DFT results

Within RPBE, N diffusion along the Rh(111)/β-Si3N4(0001) coincidence interface (matched at 25:3 surface cells, rotated by 30°, Si3N4 strained by 2% and 2%) (remark: the same calculation in r2SCAN missed its lab check; an idealized interface) is found to have an energy difference between substitutional N and the most stable state of N there of 0.98 eV and a relative energy of interstitial N, referenced to the most stable N state there of 0.00 eV.